Formula	Space group	Case	Method	Result
Au2CuClBr2	P3m1	-	DFT (PBE)	E_f 0.05 eV atom⁻¹
MnCoNi6	P4/mmm	-	DFT (PBE)	mean atomic volume 11.2 Å3/atom
Ru3Ag	Cmmm	-	DFT (PBEsol)	D(E) averaged from about 0.2 eV below to about 0.2 eV above E_F 1.343 states/eV per atom; average Fermi velocity 3.530 10⁵ m/s
hcp Cu	-	+2.4% biaxial strain in the (11-20) plane, other dimensions held	WC	D(E) averaged from about 0.2 eV below to about 0.2 eV above E_F 0.335 states/eV per atom; average Fermi velocity 9.576 10⁵ m/s; average in-plane normal stress (+ tensile, − compressive) 7.565 GPa